| crystal | symmetry | case | method | remark | result |
|---|---|---|---|---|---|
| monoclinic WP2 | - | setting with b shortest and a longest | r²SCAN + Boltzmann transport with electron-phonon scattering | this method missed its lab check | electron-phonon resistivity ρe-ph at 295 K (inverse of the orientationally averaged conductivity) 48.9 μΩ-cm; electron mean free path λ at 295 K, from the ρλ product and the phonon-limited resistivity 5.23 nm |
| Cr3Si-type Mo3Al | - | - | r²SCAN + Boltzmann transport with electron-phonon scattering | this method missed its lab check | phonon-limited electrical resistivity at 295 K 21.3 μΩ-cm; electron mean free path λ at 295 K, from the ρλ product and the phonon-limited resistivity 6.75 nm |
| D019 MoIr3 | - | - | PBEsol + Boltzmann transport | the same calculation in r2SCAN missed its lab check | electron-phonon resistivity at 295 K along [100] 13.5 μΩ-cm; phonon-limited electrical resistivity along c at 295 K 13.2 μΩ-cm; orientationally averaged phonon-limited resistivity at 295 K 13.4 μΩ-cm |
| ScGe | Cmcm | - | PBEsol + Boltzmann transport | the same calculation in r2SCAN missed its lab check | electron-phonon resistivity at 295 K along [100] 55.2 μΩ-cm; electrical resistivity due to phonon scattering at 295 K, current along b 29.5 μΩ-cm; phonon-limited electrical resistivity along c at 295 K 9.92 μΩ-cm; orientationally averaged phonon-limited resistivity at 295 K 19.6 μΩ-cm |
| YPd | Cmcm | - | r²SCAN with spin–orbit coupling + Boltzmann transport | the same calculation in r2SCAN missed its lab check | electron-phonon resistivity at 295 K along [100] 15.4 μΩ-cm; electrical resistivity due to phonon scattering at 295 K, current along b 27.2 μΩ-cm; phonon-limited electrical resistivity along c at 295 K 11.0 μΩ-cm; orientationally averaged phonon-limited resistivity at 295 K 15.6 μΩ-cm |
| B2 ScRu | Pm-3m | - | RPBE + Boltzmann transport with electron-phonon scattering | the same calculation in r2SCAN missed its lab check | phonon-limited electrical resistivity at 295 K 8.58 μΩ-cm; electron mean free path λ at 295 K, from the ρλ product and the phonon-limited resistivity 7.49 nm |
| Li3Pb | Fm-3m | - | PBEsol + Boltzmann transport with electron-phonon scattering | the same calculation in r2SCAN missed its lab check | phonon-limited electrical resistivity at 295 K 14.7 μΩ-cm; electron mean free path λ at 295 K, from the ρλ product and the phonon-limited resistivity 8.58 nm |
| Li2IrIn | F-43m | - | RPBE + Boltzmann transport | the same calculation in r2SCAN missed its lab check | phonon-limited electrical resistivity at 295 K 8.59 μΩ-cm; phonon-limited electrical resistivity at 373 K 11.1 μΩ-cm; phonon-limited electrical resistivity at 673 K 20.7 μΩ-cm |
| CsCl-type MgRh | Pm-3m | - | r²SCAN with spin–orbit coupling + Boltzmann transport | the same calculation in r2SCAN missed its lab check | phonon-limited electrical resistivity at 295 K 4.39 μΩ-cm; phonon-limited electrical resistivity at 373 K 5.67 μΩ-cm; phonon-limited electrical resistivity at 673 K 10.7 μΩ-cm |
| LiCu2Si | Fm-3m | - | RPBE + Boltzmann transport | the same calculation in r2SCAN missed its lab check | phonon-limited electrical resistivity at 295 K 5.94 μΩ-cm; phonon-limited electrical resistivity at 373 K 7.73 μΩ-cm; phonon-limited electrical resistivity at 673 K 14.4 μΩ-cm |
| TiBe | Pm-3m | - | r²SCAN + Boltzmann transport with electron-phonon scattering | this method missed its lab check | phonon-limited electrical resistivity at 295 K 22.0 μΩ-cm; electron mean free path λ at 295 K, from the ρλ product and the phonon-limited resistivity 13.5 nm |
| cubic TiC | - | - | RPBE + Boltzmann transport | the same calculation in r2SCAN missed its lab check | phonon-limited electrical resistivity at 295 K 13.7 μΩ-cm; phonon-limited electrical resistivity at 373 K 20.0 μΩ-cm; phonon-limited electrical resistivity at 673 K 42.7 μΩ-cm |